Calculated properties

Within rev-vdW-DF2, the reaction Al(dmap)Cl* → AlCl* + dmap* on Al/Ni-terminated NiAl(110) (dmap: 1-dimethylamino-2-propoxide) (remark: DFT didn't follow the whole path) is found to have a Al-O distance in the transition state (breaking bond) of 2.98 Å, a magnitude of the transition state's imaginary frequency (rigid slab) of 90 cm-1, a net Bader charge on the adsorbate in the transition state of -0.42 e and a zero-point correction to the forward barrier of -0.04 eV.